DFT results

According to HSE06-D3(BJ)//r2SCAN+rVV10, the reaction N-H* + SnMe(NMe2)3 → N-SnMe(NMe2)2* + HNMe2 (first ligand exchange) on β-Si3N4(0001) with NH2 at 6.0 × 10¹⁴ cm⁻² and NH at 6.0 × 10¹⁴ cm⁻² (simulation cell of area 1.50 nm²) (remark: r2SCAN+rVV10 missed its lab check on barriers) has an energy barrier relative to the adsorbed reactants of 0.81 eV, a ΔE‡ relative to separated reactants of 0.02 eV, a reverse activation barrier E_a,r with respect to the adsorbed products of 1.23 eV and an overall barrier E_b (biggest climb from any state to a downstream state, up to and including desorption) of 0.81 eV. According to HSE06-D3(BJ)//r2SCAN+rVV10, the reaction O-Co(iPr-amd)* + H2O → O-Co(OH)* + HiPr-amd (co-reactant's ligand exchange; following O-H* + Co(iPr-amd)2 → O-Co(iPr-amd)* + HiPr-amd; the grafted Co is bonded to one O and one OH of the surface; iPr-amd = N,N'-diisopropylacetamidinato) on α-cristobalite SiO2(101) with 4.9 single silanols per nm² (1.63 nm² cell) (remark: r2SCAN+rVV10 missed its lab check on barriers; a lower path may exist; the reference surface isn't in its lowest form; the reference surface relaxed to a lower form) has an activation barrier relative to the adsorbed state of 0.31 eV, an apparent activation energy (TS relative to the separated reactants) of -0.48 eV, an E_b,rev referenced to the adsorbed products of 0.33 eV and a max(E_j − E_i) over all states i and later states j of the reaction path, including the desorbed state of 1.85 eV.